{"formula": "Ir7NiSn2Ge2", "sg": "Cm, no. 8", "xc": "r2SCAN meta-GGA", "ΔEf [eV per atom]": -0.04}
{"formula": "HfSe2I2", "sg": "P-1, no. 2", "xc": "r2SCAN+D3(BJ)", "ΔEf [eV per atom]": -1.12}
{"formula": "HfZr2S5Te", "sg": "P1, no. 1", "xc": "r2SCAN+rVV10", "remark": "doubtful: it includes the strain energy of another functional's geometry", "ΔEf [eV per atom]": -1.72}
{"formula": "Hf2TaS5Te", "sg": "Cm", "xc": "MS-PBEl", "remark": "doubtful: it includes the strain energy of another functional's geometry", "ΔEf [eV per atom]": -1.20}
{"formula": "SrPt2In2", "sg": "C2/m", "xc": "DFT (PBEsol)", "ΔEf [eV per atom]": -0.64}
{"formula": "Hf3NiO", "sg": "Cmcm, no. 63", "xc": "DFT (PBEsol)", "ΔEf [eV per atom]": -1.34}
{"formula": "HfTi2S6", "sg": "C2/m, no. 12", "xc": "r2SCAN+D3(BJ)", "ΔEf [eV per atom]": -1.67}
{"formula": "MnCoSe2", "sg": "P-4m2, no. 115", "xc": "rVV10", "remark": "doubtful", "ΔEf [eV per atom]": -0.27}
{"formula": "BaCaRu3O10", "sg": "Cm", "xc": "r2SCAN meta-GGA", "remark": "doubtful", "ΔEf [eV per atom]": -1.66}
{"formula": "LaPdRh3Hg", "sg": "R3m, no. 160", "xc": "MACE-MPA-0 (machine-learned potential)", "ΔEf [eV per atom]": -0.37}
{"formula": "Rh7Al3", "sg": "C2/m, no. 12", "xc": "PET-MAD-S 1.6 (machine-learned potential)", "ΔEf [eV per atom]": -0.62}
{"formula": "ScBi3O6", "sg": "P21/c, no. 14", "xc": "OFR2", "remark": "doubtful: it includes the strain energy of another functional's geometry", "ΔEf [eV per atom]": -1.81}
{"formula": "RbYTl2I6", "sg": "R3, no. 146", "xc": "DFT (PBEsol)", "ΔEf [eV per atom]": -1.28}
{"formula": "TlSO2F", "sg": "P21/m, no. 11", "xc": "SevenNet-0 (machine-learned potential)", "ΔEf [eV per atom]": -1.41}
{"formula": "RhIn2", "sg": "Fm-3m, no. 225", "xc": "mBEEF", "remark": "doubtful: it includes the strain energy of another functional's geometry", "ΔEf [eV per atom]": -0.41}
{"formula": "In4Hf2SnO12", "sg": "P1, no. 1", "xc": "DFT (PBEsol)", "ΔEf [eV per atom]": -2.27}
{"formula": "ordered ScTiNi4Al0.5Ga1.5", "sg": "Cm, no. 8", "xc": "HSE06 hybrid DFT", "remark": "doubtful: it includes the strain energy of another functional's geometry", "ΔEf [eV per atom]": -0.56}
{"formula": "Ti2Mo3S10", "sg": "Cm, no. 8", "case": "two-dimensional structure, 1-layer", "xc": "PET-MAD-S 1.6 (machine-learned potential)", "remark": "doubtful: it includes the strain energy of another functional's geometry", "ΔEf [eV per atom]": -1.13}
{"formula": "ScInCrF6", "sg": "C2", "xc": "r2SCAN+rVV10", "remark": "doubtful: it includes the strain energy of another functional's geometry", "ΔEf [eV per atom]": -3.13}
{"formula": "Y6GaAs2", "sg": "P-62m, no. 189", "xc": "DFT (PBEsol)", "ΔEf [eV per atom]": -0.79}
{"formula": "K4InBr5", "sg": "I4/m", "xc": "DFT-LDA", "remark": "doubtful: it includes the strain energy of another functional's geometry", "ΔEf [eV per atom]": -1.72}
{"formula": "Nb4CoIr3Pb4", "sg": "P-43m, no. 215", "xc": "SevenNet-0 (machine-learned potential)", "ΔEf [eV per atom]": 0.05}
{"formula": "Mg2NiSi", "sg": "P63/mmc, no. 194", "xc": "PET-OMat-S (machine-learned potential)", "ΔEf [eV per atom]": -0.30}
{"formula": "La4Ru4SnGeSi2", "sg": "I4mm", "xc": "DFT (PBEsol)", "ΔEf [eV per atom]": -0.68}
{"formula": "BaSrBi2O5", "sg": "Pnma, no. 62", "xc": "DFT-LDA", "remark": "doubtful: it includes the strain energy of another functional's geometry", "ΔEf [eV per atom]": -2.17}
{"formula": "Pt5Zn", "sg": "P4/mmm, no. 123", "xc": "vdW-DF-cx", "remark": "doubtful: it includes the strain energy of another functional's geometry", "ΔEf [eV per atom]": -0.18}
{"formula": "Ag2SnTe3", "sg": "Cc, no. 9", "xc": "DFT (PBEsol)", "ΔEf [eV per atom]": -0.07}
{"formula": "IrCo2", "sg": "C2/m, no. 12", "xc": "DFT (PBEsol)", "ΔEf [eV per atom]": 0.03}
{"formula": "Li2AgPSe4", "sg": "I-42m", "xc": "r2SCAN+D4", "ΔEf [eV per atom]": -0.64}
{"formula": "Zr2Mo3Ge4", "sg": "P21/c", "xc": "PET-OMat-S (machine-learned potential)", "ΔEf [eV per atom]": -0.46}
{"formula": "CuBSSe", "sg": "Cc", "xc": "r2SCAN meta-GGA", "ΔEf [eV per atom]": -0.32}
{"formula": "FrCsAu6Se4", "sg": "C2/m", "xc": "PET-MAD-S 1.6 (machine-learned potential)", "ΔEf [eV per atom]": -0.51}